DFT results

revPBE predicts that Cd<sub>2</sub>Re<sub>2</sub>O<sub>7</sub> [Fd-3m] has an average DOS within approximately ±0.4 eV of the Fermi level of 0.558 states/eV per atom, a DOS spin polarization near E<sub>F</sub> of -5.16 % and a largest single-site spin moment (m<sub>max</sub>) of 0.309 μB.
DFT-r2SCAN gives Pd<sub>2</sub>Ni<sub>3</sub> [Immm] (NSP calculation) (remark: doubtful) an average DOS within approximately ±0.4 eV of the Fermi level of 1.820 states/eV per atom.